Crystal  Case  Functional  Remark  Result
InGaZnO4 (amorphous)  O atom (bonded to 3 In; 2.66 Å from the defect) at an O vacancy holding one H (charge +1; as H on metal; the missing O was bonded to 3 In and 1 Ga; nearest metals Ga at 1.9 Å, In at 2.2 Å, In at 2.4 Å, In at 2.6 Å and Ga at 3.6 Å)  HSE06 on r2SCAN geometries  such values missed their lab check; a learned potential made the glass  quadrupole coupling C_Q of ¹⁷O 5.40 MHz
amorphous indium gallium zinc oxide with an atomic ratio of In:Ga:Zn = 4:1:1  O atom (bonded to 3 In and 1 Ga; 2.68 Å from the defect) at an O vacancy holding one H (charge +1; as H on metal; the missing O was bonded to 4 In; nearest metals In at 2.0 Å, In at 2.1 Å, In at 2.2 Å, In at 2.8 Å and In at 3.7 Å)  LAK on r2SCAN geometries  such values missed their lab check; a learned potential made the glass  quadrupole coupling C_Q of ¹⁷O 1.95 MHz
amorphous In-Ga-Zn oxide (In:Ga:Zn = 1:1:4)  O atom (bonded to 1 In, 1 Ga and 2 Zn; 3.17 Å from the defect) at an O vacancy holding one H (charge -1; as H on metal; the missing O was bonded to 1 In and 2 Zn; nearest metals Zn at 1.9 Å, Zn at 1.9 Å, In at 2.5 Å, Zn at 3.0 Å and Ga at 3.1 Å)  r²SCAN  such values missed their lab check; a learned potential made the glass; metals trap two of the electrons, and in HSE06 such forms are almost never as stable as charge +1; includes a lasting rearrangement of the glass  quadrupole coupling C_Q of ¹⁷O -2.11 MHz; field-gradient asymmetry η 0.55
amorphous indium gallium zinc oxide with an atomic ratio of In:Ga:Zn = 1:2:1  O atom (bonded to 1 Ga and 2 Zn; 2.96 Å from the defect) at interstitial H (charge -1; as a hydroxyl; nearest metals Ga at 2.5 Å, Ga at 2.6 Å, Ga at 2.6 Å, In at 2.7 Å and Ga at 3.4 Å)  HSE06 on r2SCAN geometries  such values missed their lab check; a learned potential made the glass; metals trap two of the electrons, and in HSE06 such forms are almost never as stable as charge +1; includes a lasting rearrangement of the glass  quadrupole coupling C_Q of ¹⁷O 5.09 MHz
In2O3 (amorphous)  O atom (bonded to 4 In at 2.15 to 2.37 Å), quenched structure 4, no defects  r²SCAN  such values missed their lab check; a learned potential made the glass  quadrupole coupling C_Q of ¹⁷O -1.64 MHz; field-gradient asymmetry η 0.86
amorphous indium-zinc oxide (2:1 In:Zn)  O atom (bonded to 3 In and 1 Zn at 2.09 to 2.14 Å), quenched structure 2, no defects  r²SCAN  such values missed their lab check; a learned potential made the glass  quadrupole coupling C_Q of ¹⁷O -2.57 MHz; field-gradient asymmetry η 0.50
amorphous gallium-zinc oxide (1:2 Ga:Zn)  O atom (neighbours Ga at 1.81 Å (which has 4 O), Zn at 1.93 Å (4 O), Zn at 1.95 Å (4 O); 3.37 Å from the defect) at an O vacancy holding one H (charge -1; as H on metal; the missing O was bonded to 2 Ga and 1 Zn; nearest metals Zn at 1.6 Å, Ga at 1.8 Å, Zn at 3.0 Å, Ga at 3.2 Å and Zn at 3.3 Å)  LAK on r2SCAN geometries  such values missed their lab check; a learned potential made the glass; metals trap two of the electrons, and in HSE06 such forms are almost never as stable as charge +1  quadrupole coupling C_Q of ¹⁷O 5.32 MHz; field-gradient asymmetry η 0.18
amorphous indium gallium zinc oxide with an atomic ratio of In:Ga:Zn = 2:2:1  O atom (bonded to 1 In, 1 Ga and 2 Zn at 1.88 to 2.25 Å), quenched structure 2, no defects  r2SCAN with semicore states  such values missed their lab check; a learned potential made the glass  quadrupole coupling C_Q of ¹⁷O -1.93 MHz
amorphous indium gallium zinc oxide with an atomic ratio of In:Ga:Zn = 3:1:2  O atom (bonded to 1 In, 1 Ga and 1 Zn; 3.87 Å from the defect) at an O vacancy holding one H (charge +1; as H on metal; the missing O was bonded to 3 In and 1 Zn; nearest metals Zn at 1.7 Å, In at 2.2 Å, In at 2.5 Å, In at 2.6 Å and In at 3.4 Å)  r²SCAN  such values missed their lab check; a learned potential made the glass; includes a lasting rearrangement of the glass  quadrupole coupling C_Q of ¹⁷O -4.78 MHz; field-gradient asymmetry η 0.88
amorphous indium-gallium oxide (1:5 In:Ga)  O atom (bonded to 1 In and 2 Ga; 3.17 Å from the defect) at interstitial H (charge -1; as a hydroxyl; nearest metals Ga at 2.6 Å, Ga at 2.6 Å, In at 2.8 Å, Ga at 3.1 Å and Ga at 3.1 Å)  HSE06 on r2SCAN geometries  such values missed their lab check; a learned potential made the glass; metals trap two of the electrons, and in HSE06 such forms are almost never as stable as charge +1  quadrupole coupling C_Q of ¹⁷O 4.85 MHz
amorphous gallium-zinc oxide (1:1 Ga:Zn)  O atom (bonded to 1 Ga and 3 Zn; 2.75 Å from the defect) at interstitial H (charge -1; as a hydroxyl; nearest metals Ga at 2.2 Å, Ga at 2.4 Å, Zn at 2.4 Å, Zn at 2.6 Å and Zn at 2.7 Å)  HSE06 on r2SCAN geometries  such values missed their lab check; a learned potential made the glass; metals trap two of the electrons, and in HSE06 such forms are almost never as stable as charge +1; includes a lasting rearrangement of the glass  quadrupole coupling C_Q of ¹⁷O -2.71 MHz
amorphous In-Ga oxide (In:Ga = 1:1)  O atom (bonded to 2 In and 1 Ga at 1.86 to 2.24 Å), defect-free, quenched sample 3  r²SCAN  such values missed their lab check; a learned potential made the glass  quadrupole coupling C_Q of ¹⁷O 5.63 MHz; field-gradient asymmetry η 0.17
amorphous In-Ga-Zn oxide (In:Ga:Zn = 2:1:1)  O atom (bonded to 3 In and 1 Ga; 3.07 Å from the defect) at interstitial H (charge -1; as a hydroxyl; nearest metals In at 2.7 Å, In at 2.8 Å, In at 2.9 Å, Ga at 2.9 Å and Ga at 2.9 Å)  LAK on r2SCAN geometries  such values missed their lab check; a learned potential made the glass; metals trap two of the electrons, and in HSE06 such forms are almost never as stable as charge +1; includes a lasting rearrangement of the glass  quadrupole coupling C_Q of ¹⁷O -1.81 MHz
amorphous In-Ga-Zn oxide (In:Ga:Zn = 4:2:3)  O atom (bonded to 2 In and 1 Zn; to 3 In and 1 Zn without the defect; 2.69 Å from the defect) at interstitial H (charge -1; as a hydroxyl; nearest metals Zn at 2.3 Å, Zn at 2.5 Å, Zn at 2.7 Å, In at 2.7 Å and In at 2.8 Å)  r²SCAN  such values missed their lab check; a learned potential made the glass; it may ionize in a larger cell; metals trap two of the electrons, and in HSE06 such forms are almost never as stable as charge +1  quadrupole coupling C_Q of ¹⁷O 2.31 MHz; field-gradient asymmetry η 0.47
amorphous In-Ga oxide (In:Ga = 2:1)  O atom (bonded to 3 In and 1 Ga; 2.73 Å from the defect) at an O vacancy holding two H (charge +2; as one H on metal and a hydroxyl; the missing O was bonded to 4 In; nearest metals In at 2.1 Å, In at 2.2 Å, In at 2.3 Å, In at 2.6 Å and In at 3.6 Å)  r²SCAN  such values missed their lab check; a learned potential made the glass  quadrupole coupling C_Q of ¹⁷O 2.84 MHz; field-gradient asymmetry η 0.23
amorphous indium gallium zinc oxide with an atomic ratio of In:Ga:Zn = 1:3:2  O atom (bonded to 1 In and 2 Ga; 3.67 Å from the defect) at interstitial H (charge -1; as a hydroxyl; nearest metals Zn at 2.2 Å, Ga at 2.5 Å, Ga at 2.7 Å, In at 2.8 Å and Ga at 3.0 Å)  HSE06 on r2SCAN geometries  such values missed their lab check; a learned potential made the glass; it may ionize in a larger cell; metals trap two of the electrons, and in HSE06 such forms are almost never as stable as charge +1; includes a lasting rearrangement of the glass  quadrupole coupling C_Q of ¹⁷O 5.84 MHz
amorphous indium-zinc oxide (1:1 In:Zn)  O atom (bonded to 1 In and 3 Zn; 2.89 Å from the defect) at an O vacancy (charge +2; the missing O was bonded to 1 In and 3 Zn; nearest metals Zn at 2.3 Å, Zn at 2.3 Å, Zn at 2.5 Å, In at 2.5 Å and Zn at 3.0 Å)  HSE06 on r2SCAN geometries  such values missed their lab check; a learned potential made the glass  quadrupole coupling C_Q of ¹⁷O 2.31 MHz
amorphous In-Ga-Zn oxide (In:Ga:Zn = 2:1:2)  O atom (bonded to 2 In, 1 Ga and 1 Zn at 1.90 to 2.37 Å), defect-free, quenched sample 4  HSE06 on r2SCAN geometries  such values missed their lab check; a learned potential made the glass  quadrupole coupling C_Q of ¹⁷O -2.83 MHz